Calculated properties

Q: What does DFT-r2SCAN give for TlInBr2 in Pmmn?
A: The density-of-states mass of the electrons is 0.45 mₑ, the electron mass in the lightest direction is 0.21 mₑ, the electron mass in the heaviest direction is 0.36 mₑ, the electrons' distance to the next band at their edge is 0.91 eV, the density-of-states mass of the holes is 0.79 mₑ and the hole mass in the lightest direction is 0.36 mₑ.

Task: estimate the r2SCAN+rVV10 result for CdTaS2 in P63/mmc.
Answer: magnetic moment 0.0 μB/atom

Q: What does DFT-PBEsol give for Be<sub>4</sub>ReSi in F-43m?
A: The phonon-limited resistivity at 300 K along the best direction is 23.43 μΩ cm, the ratio of the highest to the lowest resistivity by direction is 1.00, the phonon-limited resistivity at 77 K by Ziman's formula is 2.06 μΩ cm, the rise of the phonon-limited resistivity with temperature at 300 K is 0.46 % per K, the Drude lifetime of the electrons at 300 K is 8.7 fs and the plasma energy in PBEsol is 4.90 eV.

Q: What does r2SCAN+rVV10 give for Ag<sub>2</sub>BaO<sub>2</sub> in P6/mmm?
A: The volume is 17 Å³/atom.

Task: estimate the r2SCAN+rVV10 result for Cd2SiS4 in I-42m.
Answer: volume 24 Å³/atom

Task: estimate the DFT-r2SCAN result for AlCd<sub>2</sub>Li<sub>2</sub>P<sub>3</sub> in Imm2.
Answer: density 3.87 g/cm³, energy above competing phases 23 meV/atom and cohesive energy 2.97 eV/atom

Q: What does the Bethe-Salpeter equation (on r2SCAN's bands) give for Li2BaGeS4 in I-42m?
A: The binding energy of the lowest singlet exciton by the Bethe-Salpeter equation is 0.256 eV.

Q: What does r2SCAN+rVV10 give for α-MoHg<sub>2</sub>O<sub>4</sub>?
A: The electron effective mass is 0.48 m_e.